the Fe-Pt-Ni compound FePt₂Ni in Pmmm, no. 47 was studied in GGA-PBE, where its density of states N(E) averaged over approximately E_F ± 0.2 eV equals 1.015 states/eV per atom, its average band velocity magnitude at E_F equals 3.223 10⁵ m/s, its spin polarization near E_F equals -40.11 % and its maximum site-projected spin moment equals 3.023 μB.
Within GGA-PBE, the (11-20) SnGeSeTe surface in R3m, no. 160 (slab thickness = 8.5 Å) is found to have an ionization energy of 4.8 eV.
Within r²SCAN, the Sb_S defect (next to 5 S, 2 W and 2 Zr) in zirconium tungsten sulfide ZrWS₄ in Pc, no. 7 (dopant: Sb, 6.25%) is found to have an a-axis length of 6.110 Å, a cell length b of 6.151 Å, a lattice parameter c of 6.450 Å, a mean dopant–neighbour distance over the 9 closest atoms of 3.036 Å and an atomic volume change ΔΩ/Ω_0 of 2.644 %.
The Mn_Al defect (site 2 of 3) in aluminum indium gallium nitride Al₃InGa₂N₆ in P1, no. 1 (1 out of 9) was studied in r2SCAN+rVV10 (remark: doubtful: it includes the strain energy of another functional's geometry), where its substitution energy E_sub equals 3.1 eV.
A (110)-oriented surface of V-Pt-Ni compound VPtNi in Imm2, no. 44 (slab thickness = 8.7 Å) was studied in GGA-PBE, where its work function φ equals 5.0 eV.
A (10-10)-oriented surface of sodium indate (NaInO₂) in R-3m, no. 166 (slab thickness = 3.8 Å) was studied in WC, where its work function φ equals 5.1 eV.
Within AM05, a neutral Al vacancy in Al2AsPO8 in I-4 (24-atom cell) is found to have a net magnetic moment of the simulation cell (spin only) of 3 μB and a maximum site-projected spin moment of 0.723 μB.
Within GGA-PBEsol, Al₂NP in P3m1, no. 156 is found to have an a-axis length of 3.462 Å, a lattice parameter c of 5.783 Å, a mass density of 2.737 g/cm3, an avg. NN distance r_NN of 2.029 Å and a mean separation ⟨d⟩ between phosphorus and its 4 closest neighbors of 2.281 Å.